DFT results

When the (110) surface of HfAu2 (space group I4/mmm) is calculated with r²SCAN (remark: on (110), with the saddle 0.77 eV below the gas), the r2SCAN E_act for surface dissociation of H₂O (gas-phase initial state) is 0.00 eV.